Q: What does r2SCAN meta-GGA give for the (100) surface plane of Ga1 Rh1 Sr1 [P4/nmm] (t_film = 8.7 Å)?
A: The surface energy σ is 1.01 J m⁻².

Task: estimate the DFT-LDA result for a neutral Cd vacancy in CdIn2GeN4 [I-42m] (32-atom cell).
Answer: total magnetization of the cell 2 μB and highest spin moment of any atom 0.438 μB

Q: What does DFT (PBEsol) give for Mn3 Nb2 Si1 [P6₃/mmc]?
A: The V/N is 13.0 Å³/atom.

Task: estimate the r2SCAN+D3(BJ)-ATM+SOC result for the (112̄0) surface plane of Rh1 S2 Te1 [R3̄m] (t_film = 8.8 Å) (remark: doubtful: it includes the strain energy of another functional's geometry).
Answer: surface energy σ 0.81 J m⁻²

Task: estimate the optB88-vdW result for In2 Te1 [C2/m].
Answer: theoretical band-gap energy 0.00 eV

Q: What does HSE06+D3(BJ) give for a sheet of ZrTi2Sn2Se10 [C2/m] (2 layers)?
A: The theoretical band-gap energy is 0.79 eV.

Task: estimate the r2SCAN+SOC result for the (110) surface plane of In1 Pt1 Zn1 [F4̄3m] (t_film = 4.3 Å).
Answer: density of states N(E) averaged over approximately EF ± 0.2 eV 0.337 states/eV per atom

Task: estimate the DFT (PBEsol) result for Mo1 Re2 Ti5 [Pmm2].
Answer: compression modulus 176 GPa

Task: estimate the HSE06 hybrid DFT result for a neutral Ge vacancy (site 5 of 5) in Si8Ge5Sn3 [P3m1] (64-atom cell) (remark: doubtful: the moment doesn't fit the electron count, so bands are partly filled on this k-mesh).
Answer: theoretical energy gap between occupied and unoccupied states 0.000 eV, total magnetization of the cell 1.5 μB and highest spin moment of any atom 0.218 μB

Task: estimate the vdW-DF2 result for Ge1 Mn16 Si1 [C2/m].
Answer: density of states N(E) averaged over approximately EF ± 0.4 eV 1.439 states/eV per atom and ΔH_mix relative to Mn₈Si (I4/mmm) and Mn₈Ge (I4/mmm) 1.689 meV atom⁻¹

Q: What does HSE06 hybrid DFT give for Si substituting for Al (4-fold site) in Mg2InAl3O8 [C2/m] (1 in 6) (remark: doubtful: it includes the strain energy of another functional's geometry)?
A: The ΔE_sub is 3.74 eV.

Task: estimate the optB86b-vdW result for the (010) surface plane of Ba2 Pt1 Si1 [Amm2] (t_film = 10.1 Å).
Answer: theoretical band-gap energy 0.00 eV